We ran DFT (LDA) on SnPbSb2O4Cl2 (Amm2) and found that its directionally averaged hole effective mass (harmonic mean) is 0.985 m₀.
When KAu2P (I-42d, no. 122) is calculated with DFT-PBEsol, the directionally averaged hole effective mass (harmonic mean) is 0.183 m₀.
We ran GLLB-SC on Mg2ZnCdSSe3 (Cm) (2 + 2 superlattice) and found that its directionally averaged hole effective mass (harmonic mean) is 0.551 m₀.
We ran DFT-PBEsol on CaSnO3 (Cmcm, no. 63) (remark: doubtful) and found that its directionally averaged hole effective mass (harmonic mean) is 1.201 m₀.
We ran TM on MgAlGaSe4 (P222, no. 16) (1/1 SL) (remark: doubtful) and found that its directionally averaged hole effective mass (harmonic mean) is 1.277 m₀.
When Cd2MgSe2Te (Imm2, no. 44) is calculated with hybrid DFT (HSE06), the directionally averaged hole effective mass (harmonic mean) is 0.341 m₀.
We ran DFT-PBEsol on MgCdAt4 (P2221, no. 17) (2/2 SL) and found that its directionally averaged hole effective mass (harmonic mean) is 0.460 m₀.
When Al2SeSCl2 (Pm, no. 6) is calculated with rev-vdW-DF2 (remark: doubtful), the directionally averaged hole effective mass (harmonic mean) is 0.828 m₀.
We ran LAK on NaRhSe2 (R-3m, no. 166) and found that its directionally averaged hole effective mass (harmonic mean) is 1.742 m₀.
We ran DFT (r2SCAN) on HfTiFe3As2 (R3m, no. 160) (1/1 SL) and found that its directionally averaged hole effective mass (harmonic mean) is 0.476 m₀.
When Cs2BiSbTe4 (Pm, no. 6) (1/1 SL) is calculated with hybrid DFT (HSE06) (remark: doubtful), the directionally averaged hole effective mass (harmonic mean) is 1.107 m₀.
We ran MS-PBEl on LaGaTeSe (Pm, no. 6) (2/2 SL) and found that its directionally averaged hole effective mass (harmonic mean) is 0.356 m₀ and its median of the energy distribution of optical transitions is 3.415 eV.